Computed values

r2SCAN+rVV10 predicts that VTe2 in P63mc (at 0.5 GPa) has a density of electronic states g(E) within roughly 0.2 eV on either side of the Fermi level of 0.698 states/eV per atom and a DOS spin polarization near EF of 74.69 %.